DFT results

formula, case, functional, remark, result
amorphous HfO2 with 6.7 OH groups/nm², "Hf atom (bonded to 4 Br, and to 2 O of the surface) of intact adsorbed HfBr4, coverage 0.84 × 10¹⁴ cm⁻²", r2SCAN+rVV10, "one small patch, and a learned potential made the glass", shortest bond length Hf-Br 2.52 Å; longest bond length Hf-Br 2.66 Å; shortest bond length Hf-O (to the surface) 2.13 Å; longest bond length Hf-O (to the surface) 2.14 Å; height above the adsorbate-free surface's top heavy atom 0.5 Å
bare Cu(111), "Hf atom (bonded to 4 Br, and to 3 Cu of the surface) of intact adsorbed HfBr4, coverage 1.14 per nm²", r2SCAN+rVV10, -, shortest bond length Hf-Br 2.60 Å; longest bond length Hf-Br 2.63 Å; shortest bond length Hf-Cu (to the surface) 2.42 Å; longest bond length Hf-Cu (to the surface) 3.23 Å; height above the adsorbate-free surface's top heavy atom 2.2 Å